| Formula | Symmetry | System | Functional | Remark | EA [eV] | expt. |
|---|---|---|---|---|---|---|
| (110)-oriented NaCl-type barium oxide surface | - | 7.8 Å slab | PBE | - | 1.1 | BaO (Fm-3m): electron affinity = 1 eV |
| SnPtSSe3 | C2/m, no. 12 | ultrathin sheet, 1 layer thick | HSE06@PBE | doubtful | 4.4 | - |
| (010)-oriented GeSi2 surface | Imma, no. 74 | slab thickness 17.5 Å, H-passivated | PBE | - | 3.7 | - |
| indium aluminum gallium phosphide (In3AlGaP5) | Cm, no. 8 | (010) slab, 6.0 Å slab | HSE06@PBE | - | 4.6 | - |
| (11-20)-oriented In2NP surface | P3m1, no. 156 | 7.8 Å slab | PW91 | - | 4.7 | - |
| gallium aluminum indium phosphide (GaAlInP3) | P3m1, no. 156 | (11-20) slab, 4.0 Å slab | r²SCAN+D3(BJ)-ATM | - | 3.6 | - |
| (001)-oriented rock-salt scandium nitride surface | - | 6.8 Å slab | WC | - | 3.4 | - |
| InAl2PAs2 | Imm2 | (100) surface, 6.1 Å film | PBE+D4 | - | 4.9 | - |